Sr$_{23}$MgSn$_{4}$O$_{32}$ in Cmmm / r²SCANh / enthalpy of formation -2.76 eV per atom
BST50 (BaSrTi$_{2}$O$_{6}$) in P4/mmm, (101) facet / r²SCAN+rVV10 / specific surface energy 1.47 J m-2
TaIrSi in Pnma, (012) surface / r²SCAN+rVV10 / electron work function 4.61 eV
Sc$_{2}$HfS$_{4}$ in C2/m / r²SCAN+rVV10 / magnetic moment per atom 0.00 μ_B/atom
CdAl$_{4}$Sb$_{4}$S in R3m / HSE06+D3 / computed smallest direct band-gap energy E$_{g}$,dir 1.41 eV / computed band-gap energy (incl. SOC) 1.19 eV / D$_{calc}$ 4.47 g/cc / formation energy ΔE$_{cp}$ relative to the most competing phases 28 meV atom⁻¹
Mn3ClF5 in Cmmm / r²SCAN+U / D$_{calc}$ 3.79 g/cc / formation energy ΔE$_{cp}$ relative to the most competing phases 37 meV atom⁻¹
NpIn$_{3}$ (111) surface in Pm$\bar{3}$m / DFT (r2SCAN) (remark: on (111), O next to Np, H to In and Np) / DFT-r2SCAN reaction barrier for H$_{2}$O dissociation from the adsorbed molecular precursor 0.73 eV / r2SCAN energy of H$_{2}$O fragments coadsorbed on neighboring sites -0.97 eV / TS energy for H$_{2}$O bond scission calculated with the r2SCAN meta-GGA -0.039 eV
Na$_{2}$NbI$_{6}$ in P321 / r²SCAN+rVV10 / rigidity modulus 6 GPa / Young's modulus E 16 GPa
Y3Zn3Al2 in Cmcm, (001) surface / DFT (r2SCAN) / CH$_{4}$ adsorption energy ΔE$_{ads}$ in the molecular state from r2SCAN -0.23 eV
CdAlSbS in R3m / a fit to the RPA's screening (on r²SCAN's bands) / inverse screening length 1.17 Å⁻¹
Co$_{5}$Ni$_{4}$ (411) surface in I4/mmm / DFT (r2SCAN) / specific surface energy 2.54 J m-2
Dy3Co3Zn in Cmcm, (021) surface / DFT (r2SCAN) (remark: on (021), next to Co and Dy) / r2SCAN energy of NH$_{3}$ fragments coadsorbed on neighboring sites -1.94 eV
Ag$_{3}$Cu$_{3}$P$_{2}$S$_{8}$ in P1, nitrogen in an interstitial position / r²SCAN, against HSE06's band edges / depth of the donor charge transition level from the CBM 1.87 eV / acceptor level above the VBM 1.10 eV / deepest defect level measured from the nearest band edge 1.10 eV
Hf$_{4}$NiGe$_{4}$ in C2/m / DFT (r2SCAN) / magnetic moment per atom 0.00 μ_B/atom
Sc$_{5}$AsSe$_{5}$ in C2/m / DFT (r2SCAN) / D$_{calc}$ 4.78 g/cc / formation energy ΔE$_{cp}$ relative to the most competing phases -3 meV atom⁻¹ / energy of cohesion 5.14 eV per atom / density of states at the Fermi level 0.34 per eV per atom
pyrochroite manganese(II) hydroxide / r²SCAN+U+rVV10 / energy of exfoliation 37.7 meV Å⁻²
Ac$_{2}$InTe in Fm$\bar{3}$m / DFT (r2SCAN) / D$_{calc}$ 8.25 g/cc / formation energy ΔE$_{cp}$ relative to the most competing phases 330 meV atom⁻¹ / energy of cohesion 3.81 eV per atom / density of states at the Fermi level 1.22 per eV per atom
MnPtBe$_{2}$ in Fm$\bar{3}$m / DFT (r2SCAN) / rigidity modulus 66 GPa / Young's modulus E 174 GPa
HfZrIr (110) surface in Fmmm / DFT (r2SCAN) / specific surface energy 2.04 J m-2
IrWSb$_{4}$C$_{6}$O$_{6}$F$_{26}$ in P1 / r²SCAN+rVV10 / D$_{calc}$ 3.95 g/cc / formation energy ΔE$_{cp}$ relative to the most competing phases 200 meV atom⁻¹ / energy of cohesion 4.50 eV per atom
tetragonal bismuth oxychloride in P4/nmm / DFT (r2SCAN) / D$_{calc}$ 7.53 g/cc / formation energy ΔE$_{cp}$ relative to the most competing phases -98 meV atom⁻¹ / energy of cohesion 3.56 eV per atom; vs experiment: density = 7.72 g/cm³ (tetragonal, 298 K)
K4CrO4 in P-1 / DFT (r2SCAN) / enthalpy of formation -1.86 eV per atom
NaCl-type indium arsenide, sulfur in an interstitial position / DFT (r2SCAN) / ΔM$_{tot}$ of the cell on adding one S atom 0.00 μB
AcIr$_{2}$Zn$_{4}$ (111) surface in P4$_{2}$/mnm / DFT (r2SCAN) / specific surface energy 1.23 J m-2